Computed values

M06-SX run on Ga₄NPSbAs (I4̄) finished: calculated bandgap energy = 1.7 eV
revM06 run on Ga₂InSb₃ (Cmc2₁) finished: calculated bandgap energy = 1.6 eV
TPSS run on Cu₂TaTiGe₄ (P4mm) finished: calculated bandgap energy = 0.0 eV
DFT-LDA run on Sc₂PBi (P6₃/mmc), +1% biaxial strain in the (11-20) plane (remark: doubtful: it relaxed to a cell whose proportions differ from the given one's by over 8%) finished: calculated bandgap energy = 0.0 eV
HSE06 hybrid DFT run on Al₄As₃Bi (P4̄3m) finished: calculated bandgap energy = 1.0 eV
HSE06 hybrid DFT run on Nb₂Cu₄TlKS₈ (Pm) finished: calculated bandgap energy = 2.6 eV
DFT (PBEsol) run on Ni₅V (P4/mmm) finished: calculated bandgap energy = 0.0 eV
HSE06 hybrid DFT run on Al₂NiHf₆ (P6̄2m) finished: calculated bandgap energy = 0.0 eV
r2SCAN meta-GGA run on Zn₂Cd₂S₃Te (R3m), -2% biaxial strain in the (0001) plane finished: calculated bandgap energy = 0.0 eV
DFT (PBEsol) run on In3GaAlN5 (R3m), +1.5% biaxial strain in the (10-10) plane (remark: doubtful: the gap is so narrow that the bands may be crossed or inverted) finished: calculated bandgap energy = 0.0 eV
HSEsol run on Bi2Te3-type In₂Te₃, -1.2% uniaxial strain along [0001] finished: calculated bandgap energy = 0.0 eV; vs experiment: unstrained In2Te3 (F-43m): band gap 1.0 eV (298 K)
DFT-LDA run on NbS₂IBr (P1̄) finished: calculated bandgap energy = 1.3 eV
evGW@r2SCAN run on Ca₂BaS₃ (Immm) finished: calculated bandgap energy = 4.4 eV
HSE06 hybrid DFT run on ordered AlP₀.₅As₀.₅ (P3m1), +2.4% biaxial strain in the (0001) plane finished: calculated bandgap energy = 2.3 eV
DFT (PBEsol) run on Ga₂AlNi₃Fe₃Ta₃ (Imm2) finished: calculated bandgap energy = 0.0 eV
HSE06 hybrid DFT run on SnHgAgCuS₄ (I4̄), +2.25% biaxial strain in the (001) plane, other dimensions held finished: calculated bandgap energy = 0.8 eV